First-principles data

According to r²SCAN, the (010) surface of Ca2In [Pnma] (8.0 Å film) (remark: doubtful: it includes the strain energy of another functional's geometry) has a surface energy of 0.7 J/m².
According to HSE06, the (100) facet of Cu₅Sn intermetallic [Cmmm] (film 7.6 angstroms in thickness) (remark: doubtful: it includes the strain energy of another functional's geometry) has a surface energy of 1.1 J/m².
At the MACE-MPA-0 (machine-learned potential) level, the (101̄0) facet of Ti₃Ir₂NiGa₃ intermetallic [P6̄2m] (film 18.4 angstroms in thickness) shows a surface energy of 2.1 J/m².
According to r2SCAN+rVV10, the (100) facet of KNaCdSnS₄ [I4̄] (film 7.0 angstroms in thickness) has a surface energy of 0.4 J/m².
At the PBEsol level, the (100) facet of CeNi₂Si₂ (cerium nickel silicide) [I4/mmm] (film 6.0 angstroms in thickness) shows a surface energy of 1.9 J/m².
At the HSE06 level, the (100) facet of Sr₂Pd₂Ga intermetallic [Fdd2] (film 10.1 angstroms in thickness) (remark: doubtful: it includes the strain energy of another functional's geometry) shows a surface energy of 0.9 J/m².
At the r2SCAN+SOC level, the (110) surface of rock-salt InAs [Fm-3m] (12.0 Å film) (remark: doubtful: it includes the strain energy of another functional's geometry) shows a surface energy of 0.6 J/m². Experimentally, InAs (F-43m) has a surface energy of 0.43 J/m² (single crystal, (110) face, indentation).
According to HSE06, the (101̄0) facet of TaMo₇ intermetallic [R3̄m] (film 3.9 angstroms in thickness) (remark: doubtful: it includes the strain energy of another functional's geometry) has a surface energy of 3.3 J/m².
According to HISS, the (010) facet of ZrTiN (zirconium titanium nitride) [Pmmn] (film 10.3 angstroms in thickness) (remark: doubtful: it includes the strain energy of another functional's geometry) has a surface energy of 1.9 J/m².
At the SevenNet-0 (machine-learned potential) level, the (100) facet of Sr₂GdO₄ (strontium gadolinium oxide) [Pbam] (film 6.1 angstroms in thickness) shows a surface energy of 1.0 J/m².
At the PET-OMat-S (machine-learned potential) level, the (100) facet of Rh₄Ni intermetallic [I4/m] (film 8.8 angstroms in thickness) shows a surface energy of 2.6 J/m².
At the MACE-MPA-0 (machine-learned potential) level, the (010) facet of CoTiRhSe₄ (cobalt titanium rhodium selenide) [Cm] (film 3.5 angstroms in thickness) shows a surface energy of 0.3 J/m².
At the HSE06 level, the (100) facet of PbSn₂Te₃ (lead tin telluride) [Immm] (film 4.5 angstroms in thickness) (remark: doubtful: it includes the strain energy of another functional's geometry) shows a surface energy of 0.2 J/m².
At the PET-OMAD-S (machine-learned potential) level, the (001) facet of BaCu₂Se₂ (barium copper selenide) [Pnma] (film 16.0 angstroms in thickness) shows a surface energy of 0.6 J/m².
According to PET-OMat-S (machine-learned potential), the (100) facet of Ag₅Al₄ intermetallic [I4/mmm] (film 8.7 angstroms in thickness) has a surface energy of 0.9 J/m².
According to r2SCAN+SOC, the (110) surface of MgRuRhSi [F-43m] (8.4 Å film) (remark: doubtful: it includes the strain energy of another functional's geometry) has a surface energy of 1.9 J/m².
At the PBEsol level, the (11-20) surface of Ga2BP3 [P3m1] (5.4 Å film) shows a surface energy of 0.8 J/m².
At the SevenNet-l3i5 (machine-learned potential) level, the (100) facet of Ti₃Se (titanium selenide) [I4̄] (film 10.1 angstroms in thickness) shows a surface energy of 1.3 J/m².
At the PET-OMat-S (machine-learned potential) level, the (100) facet of W₂Al₅ intermetallic [P4/mbm] (film 18.2 angstroms in thickness) shows a surface energy of 1.9 J/m².
According to HSE06, the (112̄0) facet of Sn₂Ge₃Se₂Te₃ [R3m] (film 8.3 angstroms in thickness) has a surface energy of 0.2 J/m².
According to HSE06, the (100) facet of tetraberyllium boride [P4/nmm] (film 8.3 angstroms in thickness) (remark: doubtful: it includes the strain energy of another functional's geometry) has a surface energy of 2.2 J/m².
At the LDA level, the (001) facet of TiCoAl intermetallic [Cmcm] (film 10.0 angstroms in thickness) (remark: doubtful: it includes the strain energy of another functional's geometry) shows a surface energy of 2.4 J/m².
At the EAM (force field) level, the (001) facet of Fe₂Pt₂Ni₅ intermetallic [C2/m] (film 6.2 angstroms in thickness) shows a surface energy of 2.2 J/m².
At the PBEsol level, the (010) surface of MgTiAu4 [Cmmm] (17.2 Å film) shows a surface energy of 1.7 J/m².